Calculated properties

GW (G₀W₀@PBE) gives AlAsGaSb (space group No. 160) (sheared by +4.5% between the [1-100] and [11-20] axes) (remark: doubtful: the step to a band edge, which was taken from another method's bands, may not hold here) a computed smallest direct gap of 0.934 eV.
DFT (PBEsol) gives Al7NiPt2Ru4 (space group No. 99) (ε_[110] = -0.8%, uniaxial) an electronic density of states near the Fermi level (within about 0.4 eV) of 0.447 states/eV per atom, a strain-induced change in total energy of 0.802 meV per atom and an applied uniaxial stress (σ > 0 for tension) of -2.409 GPa.
DFT-LDA predicts that AlAsB3N3 (space group No. 44) (using the AlB3N3P cell parameters) has a mh* (harmonic average over directions) of 0.504 m_0.
DFT-LDA predicts that Cu4HgS3Se2 (space group No. 8) has a volume of 18.9 Å³/atom.